At the PBE0-D3(BJ) level, the gas-phase reaction Zr(nPr)(NMe2)3 → Zr(NMe2)3 + nPr shows a Zr-C bond distance to the departing ligand in the reactant complex of 2.272 Å, a sum of Wiberg-Mayer bond orders to the leaving ligand of 0.77, a reciprocal of the compliance constant of the bond that breaks of 157 N/m, a net charge on the dissociating ligand in the undissociated reactant from Bader analysis of -0.58 e and a D_e to unrelaxed fragments of 337 kJ mol⁻¹.

At the PBE0-D3(BJ) level, the gas-phase reaction Zr(MeCp)Et3 → Zr(MeCp)Et2 + Et shows a Zr-C bond distance to the departing ligand in the reactant complex of 2.260 Å, a sum of Wiberg-Mayer bond orders to the leaving ligand of 0.81, a reciprocal of the compliance constant of the bond that breaks of 152 N/m, a net charge on the dissociating ligand in the undissociated reactant from Bader analysis of -0.56 e and a D_e to unrelaxed fragments of 326 kJ mol⁻¹.